1. B2NP (R3m), (11-20) surface, 7.2 Å film: rVV10 ionization energy 5.15 eV
2. alpha-cristobalite silica(001) slab (No. 92), t_film = 10.7 Å: DFT (r2SCAN) ionization energy 8.49 eV; vs observed: SiO2 (amorphous): ionisation energy 9.4 eV
3. cassiterite (tin dioxide), (001) surface plane, t_film = 8.0 Å: DFT (LDA) ionization energy 6.60 eV; vs observed: SnO2 (P42/mnm): ionisation energy 7.9 eV (valence band maximum relative to vacuum)
4. Zn3MgO4(010) slab (No. 38), t_film = 11.9 Å: WC ionization energy 5.95 eV